DFT results

- Cd₃MgS₂Te₂ in R3m, No. 160: M08-SO calculated electronic band gap 2.42 eV
- Sr₂Ta₂O₇ (strontium pyrotantalate) in C2/m, No. 12: HSE03+SOC calculated electronic band gap 5.91 eV; vs measured: Sr2Ta2O7 (Cmcm): band gap = 4.6 eV (powder)
- beta-molybdenum monoboride: HSEsol calculated electronic band gap 0.00 eV; vs measured: band gap = 0 eV (β, metallic, no gap)
- FeAgNi in I4mm: LDA (VWN) calculated electronic band gap 0.00 eV